Computed values

At the rev-vdW-DF2 level, NiCl2 adsorbed on Al/Ni-terminated NiAl(110) precovered with 12.8 Al per nm² (0.94 nm² cell) (remark: it may split as it lands) shows a closest Ni(ads)–Al(surf) contact of 2.35 Å, a closest Cl(ads)–Al(surf) contact of 2.25 Å and an intramolecular Ni–Cl bond length of the adsorbed species of 2.32 Å.